Calculated properties

Formula	Case	Method	Wiberg bond order between platinum and the ligand's amine nitrogen	Lowest Pt–O(H2O) WBI	Maximum Pt–OH₂ Wiberg bond index
[Pt(NH₂OH)(H₂O)₃]²⁺ in aqueous solution	square planar, singlet, ligand bound by 1 amine N, protonated at O on N; ligand, in any protonation state: hydroxylamine	ωB97M-V/SMD//B3LYP-D4 with no outer waters	0.53	0.30	0.37